compound & symmetry & system & functional & remark & result \\
\hline
tetragonal Cd$_{2}$S$_{3}$Zn & I$\bar{4}$m2 & +3% (001) biaxial strain, out-of-plane dimension fixed & PBE & - & strain energy 14.73 meV/atom; direction-averaged in-plane stress σ$_{ip}$ (positive for tension) 3.277 GPa \\
purple plague (AuAl$_{2}$) & - & ε_[001] = +1.6%, uniaxial & EAM (force field) & - & strain energy -0.667 meV/atom; uniaxial stress σ (positive in tension) -0.677 GPa \\
VNiSi & F-43m & +4.5% biaxial strain in the (111) plane, other dimensions held & MACE-MPA-0 (machine-learned potential) & - & strain energy 57.02 meV/atom; direction-averaged in-plane stress σ$_{ip}$ (positive for tension) 13.10 GPa \\
Pb3O4 & P42/mbc & -2% uniaxial strain along [100] & PET-OMAD-S (machine-learned potential) & - & strain energy 0.443 meV/atom; uniaxial stress σ (positive in tension) -0.267 GPa \\
orthorhombic Ba$_{2}$O$_{6}$ScTa & Amm2 & +1% [010] uniaxial strain, lateral dimensions fixed & PBE & - & strain energy 0.880 meV/atom; uniaxial stress σ (positive in tension) 2.245 GPa \\
rhombohedral aluminium carbide & R$\bar{3}$m & (0001) biaxial strain, ε = -1.5% & PBEsol & - & strain energy 7.327 meV/atom; direction-averaged in-plane stress σ$_{ip}$ (positive for tension) -7.002 GPa \\
trigonal Na$_{6}$OS$_{5}$ & P31m & -1.5% (0001) biaxial strain, out-of-plane dimension fixed & PBEsol & - & strain energy 2.262 meV/atom; direction-averaged in-plane stress σ$_{ip}$ (positive for tension) -1.110 GPa \\
hexagonal lanthanum(III) oxide & - & (11$\bar{2}$0) biaxial strain, ε = -1.5% & PBE & - & strain energy 3.538 meV/atom; direction-averaged in-plane stress σ$_{ip}$ (positive for tension) -2.259 GPa \\
tetragonal HfO$_{8}$SiTiZr & I$\bar{4}$m2 & (110) biaxial strain, ε = -1% & MACE-MPA-0 (machine-learned potential) & - & strain energy 2.107 meV/atom; direction-averaged in-plane stress σ$_{ip}$ (positive for tension) -2.855 GPa \\
tetragonal As$_{2}$MgNa$_{2}$Zn & P$\bar{4}$m2 & (001) biaxial strain, ε = -2% & LDA & - & strain energy 5.356 meV/atom; direction-averaged in-plane stress σ$_{ip}$ (positive for tension) -2.242 GPa \\
cubic ordered Si$_{0.625}$Ge$_{0.375}$ & P$\bar{4}$3m & (111) biaxial strain, ε = -1.2% & GFN1-xTB (tight binding) & - & strain energy 3.466 meV/atom; direction-averaged in-plane stress σ$_{ip}$ (positive for tension) -2.059 GPa \\
KLaTi2O6 & P4/mmm & +2.4% biaxial strain in the (001) plane, other dimensions held & PBEsol & - & strain energy 16.23 meV/atom; direction-averaged in-plane stress σ$_{ip}$ (positive for tension) 9.026 GPa \\
rhombohedral Fe$_{5}$Mn$_{2}$ & R$\bar{3}$m & +4.5% [0001] uniaxial strain, lateral dimensions fixed & MEAM (force field) & - & strain energy 17.35 meV/atom; uniaxial stress σ (positive in tension) 9.736 GPa \\
trigonal AlAsIn$_{2}$Sb$_{2}$ & P3m1 & (0001) biaxial strain, ε = +0.8% & MACE-MPA-0 (machine-learned potential) & - & strain energy 1.121 meV/atom; direction-averaged in-plane stress σ$_{ip}$ (positive for tension) 0.704 GPa \\
tetragonal La$_{2}$PbS$_{4}$ & I$\bar{4}$2d & ε_[110] = +1.5%, uniaxial & PET-MAD-S 1.6+D3(BJ) (machine-learned potential) & - & strain energy 0.970 meV/atom; uniaxial stress σ (positive in tension) 0.754 GPa \\
wurtzite ZnS & P63mc & -2% uniaxial strain along [11-20] & PBEsol & - & strain energy 2.427 meV/atom; uniaxial stress σ (positive in tension) -1.930 GPa \\
orthorhombic ordered W$_{0.6}$Mo$_{0.4}$ & Fmmm & (100) biaxial strain, ε = -2.4% & PET-OMAD-S (machine-learned potential) & - & strain energy 25.94 meV/atom; direction-averaged in-plane stress σ$_{ip}$ (positive for tension) -11.56 GPa \\
hexagonal bismuth telluride chloride (BiTeCl) & P6$_{3}$mc & (0001) biaxial strain, ε = -1% & revPBE+D3(BJ) & - & strain energy 1.128 meV/atom; direction-averaged in-plane stress σ$_{ip}$ (positive for tension) -0.578 GPa \\
zinc telluride (ZnTe) & - & +1.5% (110) biaxial strain, out-of-plane dimension fixed & bond-order (force field) & - & strain energy 4.783 meV/atom; direction-averaged in-plane stress σ$_{ip}$ (positive for tension) 1.767 GPa \\
Bi2FeAlO6 & R3 & -1.5% uniaxial strain along [0001], other dimensions held & MACE-MPA-0 (machine-learned potential) & not the ground state & strain energy 1.454 meV/atom; uniaxial stress σ (positive in tension) -2.510 GPa \\
trigonal N$_{8}$Nb$_{3}$Ta$_{3}$V$_{2}$ & P3m1 & ε_[11$\bar{2}$0] = -1%, uniaxial & MACE-MPA-0 (machine-learned potential) & - & strain energy 1.471 meV/atom; uniaxial stress σ (positive in tension) -4.519 GPa \\
Cu6SnGe & Pmm2 & +3% uniaxial strain along [001] & PBE & doubtful & strain energy 2.594 meV/atom \\
tetragonal ordered Cd$_{0.5}$Zn$_{0.5}$Te & P$\bar{4}$m2 & ε_[100] = -1.5%, uniaxial & bond-order (force field) & - & strain energy 0.849 meV/atom; uniaxial stress σ (positive in tension) -0.593 GPa \\
Al2PSb & P-4m2 & -2.4% uniaxial strain along [100] & rev-vdW-DF2 & - & strain energy 4.770 meV/atom; uniaxial stress σ (positive in tension) -2.546 GPa \\